Computed values

formula; space group; system; functional; result
GeSb2Se2Te2; #166; +2% biaxial strain in the (10-10) plane; HSE; "electronic DOS in a window of about ±0.2 eV centered on the Fermi energy 0.037 states/eV per atom; strain energy per atom 4.881 meV atom⁻¹; direction-averaged in-plane stress σip (positive for tension) 1.490 GPa"
Ba2CaWO6; #87; -; PET-OMAD-S (machine-learned potential); B0 117 GPa
AlRhF6; #148; -1.5% uniaxial strain along [1-100]; GLLB-SC; calculated band-gap energy 3.6 eV
PtPdAgAl; #99; -; GGA-PBEsol; "elastic tensor component C13 145.6 GPa; elastic tensor component C33 215.4 GPa; elastic tensor component C44 78.64 GPa; intraband plasma frequency ωp (isotropic average) 6.847 eV; free-carrier plasma energy in the ab plane 6.350 eV; intraband plasma frequency ωp (E ∥ c) 7.746 eV"